Calculated properties

r2SCAN gives Bi1 Gd1 O6 Sr2 (No. 14) (at T = 300 K) an a-axis lattice thermal conductivity of 3.2 W/mK, a lattice thermal conductivity along the b axis of 3.1 W/mK and a c-axis lattice thermal conductivity of 3.1 W/mK. r2SCAN predicts that beta-VO(PO4) (at T = 300 K) has a phonon thermal conductivity (κ_ph) of 5.4 W/mK, a k_L (no isotope scattering) of 5.4 W/mK, a lattice thermal conductivity of a polycrystal with 100 nm grains of 4.1 W/mK, a lattice component of thermal diffusivity of 2.4 mm²/s, a volumetric heat capacity at constant volume of 2.23 MJ/(m³ K) and a heat-capacity-weighted anharmonic linewidth-to-frequency ratio in percent of 1.7.